First-principles data

C11b WSi2(110) / one sheet of graphene / C11b WSi2(110) junction, bottom-up order, 4:13:4 commensurate surface cells, strain magnitude ≤ 1.2%, twist of 16° then 16° between successive close-packed rows, sheet zigzag rows taken as its close-packed rows | r²SCAN+rVV10 (remark: an idealized interface; a lower structure may exist) | interlayer spacing (between the lower WSi2 and the graphene) 3.39 Å | shortest Si-C distance (between the lower WSi2 and the graphene) 3.36 Å | shortest W-C distance (between the lower WSi2 and the graphene) 3.44 Å
SiO adsorbed on the Ru (0001) facet | detailed balance with unit sticking on rev-vdW-DF2 (remark: this method missed its lab check on binding energies) | log10 of the rate constant for desorption in s⁻¹ at 200 °C -12.6 | log10 of the rate constant for desorption in s⁻¹ at 300 °C -7.6 | log10 of the rate constant for desorption in s⁻¹ at 400 °C -4.1
Si dangling bond back-bonded to three O atoms near the Si(001)/SiO$_{2}$ interface, model 4, 3.3 Å into the amorphous SiO2 from interface 1, total charge 0, reaction: Si• + H2 → Si-H + H | LC-ωPBE (remark: one path at one site in one model; the same calculation in HSE06 missed its lab check) | barrier for the forward reaction 0.56 eV
gaseous Co(tmeda)Cl2, 10 Pa in 100 Pa of N2, tmeda: tetramethylethylenediamine | unimolecular rate theory on r²SCAN-D4//PBE0-D3(BJ) (remark: the same calculation in ωB97M-V missed its lab check on main-group rates) | log10 of an upper bound on the total one-step unimolecular decomposition rate in s⁻¹ at 100 °C -10.5 | log10 of an upper bound on the total one-step unimolecular decomposition rate in s⁻¹ at 200 °C -4.4 | log10 of an upper bound on the total one-step unimolecular decomposition rate in s⁻¹ at 300 °C -0.4 | log10 of an upper bound on the total one-step unimolecular decomposition rate in s⁻¹ at 400 °C 2.4 | temperature at which the upper bound on the total single-step unimolecular decomposition rate constant reaches 0.01 s⁻¹ 255 °C
monoclinic ZrO$_{2}$ [P2$_{1}$/c, no. 14], P$_\text{Zr}$ center | DFT-HSE06 (remark: this method missed its lab check) | highest stable charge state 1 e | minimum stable charge state -1 e
gaseous SiHEt2, name: diethylhydridosilicon | binary-encounter-Bethe (BEB) theory on Hartree-Fock orbitals with an ωB97M-V threshold (remark: not checked against measurements) | maximum of the total ionization cross section σ$_{ion}$(E) for electron collisions 15.0 Å² | energy of the electron-impact ionisation cross-section maximum 69 eV
amorphous HfO$_{2}$ film surface with an areal OH density of 6.7/nm², reaction [C4H11O3P]* + Ru(tmm)(CO)3 → [C4H11O3P]Ru(tmm)(CO)2* + CO (Ru(tmm)(CO)3 = tricarbonyl(trimethylenemethane)ruthenium) at a full inhibitor layer of butylphosphonic acid (bound by BuPO3H2 + OH* → PC4H10O3* + H2O; 3.3 per nm²), at a gas pressure of 10 Pa, in a 1.19 nm² simulation cell | transition-state theory on r²SCAN+rVV10 (remark: not checked against measurements; one patch of a glass that a learned potential made; with estimated vibrations) | 250 °C desorption rate constant of the gaseous product, as log10(k/s⁻¹) 12.9 | lg of the reactive collision probability at the surface at 250 °C -22.0
CH$_{3}$F adsorbed on the Cu (111) facet | r²SCAN+rVV10//rev-vdW-DF2 (remark: the same calculation in rev-vdW-DF2 missed its lab check) | adsorption energy, with more negative values meaning stronger binding -0.28 eV | formation energy E$_{f}$ with respect to gaseous CH$_{4}$, HF and H$_{2}$ 0.93 eV
Mn_Si at the (011) twin boundary in C54 TiSi$_{2}$, most stable site, one solute atom per 1.13 nm², with a the shortest axis and c the longest | DFT-r2SCAN | shortest Mn-Si distance from the solute 2.36 angstrom | shortest Mn-Ti distance from the solute 2.55 angstrom | Bader charge of solute Mn 0.05 e | Hirshfeld magnetic moment on the Mn solute atom 2.96 μB | Voronoi cell volume of the Mn solute 14.0 Å^3
AlAs, As vacancy, q = +1, without phonon-carrier scattering | r²SCAN + T-matrix and Boltzmann transport (remark: this method missed its lab check on dopants that give free carriers; the defect's scattering is probably a little low; a lower structure may have been missed; this charge state may not be the stable one; rough, as an atom is too loosely held to be harmonic) | phononic thermal conductivity at 300 K with 1 × 10¹⁷ defects per cubic centimeter 99.1 W/m-K | phonon heat conductivity for 1 × 10¹⁸ defects per cubic centimetre at 300 K 90.2 W/m-K | lattice thermal conductivity (LTC) with 1 × 10^19 defects/cm^3 at T = 300 K 58.8 W/m-K | phonon thermal conductivity at 300 K and a defect density of 1 × 10²⁰ cm⁻³ 21.1 W/m-K | lattice part of the thermal conductivity at 300 K with 1 × 10²¹ defects per cm³ 5.97 W/m-K
low-density amorphous InGaZnO$_{4}$ (5.24 g/cm³), O atom (bonded to 1 In and 3 Zn; 2.69 Å from the defect) at an O vacancy (charge +2; the missing O was bonded to 1 Ga and 2 Zn; nearest metals Zn at 2.1 Å, Zn at 3.1 Å, Zn at 3.3 Å, Zn at 3.4 Å and In at 3.4 Å) | HSE06 on r²SCAN geometries (remark: such values missed their lab check; a learned potential made the glass; includes a lasting rearrangement of the glass) | electric quadrupole coupling constant C_Q of the O-17 nucleus 3.54 MHz
gaseous Mo(iPrCp)2H⁺, rearranged, cation of: hydridobis(isopropylcyclopentadienyl)molybdenum | ωB97M-V//ωB97X-D3(BJ) (remark: a ground state's spin is unsure) | multiplicity of the electronic ground state 1
oxidative addition IrCl(CO)$_{3}$(g) + NH$_{3}$(g) → IrH(NH$_{2}$)Cl(CO)$_{3}$(g) | r²SCAN-D4//ωB97X-D3(BJ) (remark: the same calculation in ωB97M-V missed its lab check on activation energies) | enthalpy barrier at 298 K with respect to the free reactants on the singlet potential energy surface 149.2 kJ mol⁻¹
•Si≡N3 defect near the interface of Si$_{3}$N$_{4}$ on polar-face GaN, 5.1 Å into the amorphous Si3N4 from interface 2, the N face, (000-1), of GaN against Si3N4, total charge 0, reaction: Si• + HF → Si-F + H | DFT-r2SCAN (remark: one path at one site in one model; a higher saddle may be missing; more than one step, with one saddle converged; not checked against measurements) | activation energy for the reverse reaction, E$_{a}$,r 0.51 eV
amorphous Al$_{2}$O$_{3}$ film surface with an areal OH density of 7.2/nm², reaction C6H4N3* + H2 → benzotriazole + H* at a full inhibitor layer of benzotriazole (bound by benzotriazole + OH* → C6H4N3* + H2O; 3.6 per nm²), at a gas pressure of 10 Pa, in a 1.11 nm² simulation cell | transition-state theory on ωB97M-V//r²SCAN+rVV10 (remark: r2SCAN+rVV10 missed its lab check on layers' densities and losses; includes a surface proton's move; one patch of a glass that a learned potential made; other bonds change too; the slab has a lower form) | Arrhenius activation energy E$_{a}$ with the adsorbed state as initial state, T = 250 °C 1.61 eV | log10 of the first-order rate constant for reaction of the adsorbed species, in s⁻¹, at 250 °C -4.7
P42/nmc HfO$_{2}$ containing 6.25 cation% Al, 3.12 cation% Ce and compensating vacancies on 1.56% of O sites, cell and ions relaxed to zero stress, single Hf$_{29}$Al$_{2}$CeO$_{63}$ SQS cell | DFT (LDA) (remark: not checked against measurements; the tetragonal cell is distorted, and is tetragonal only on average) | mean optical dielectric constant 5.13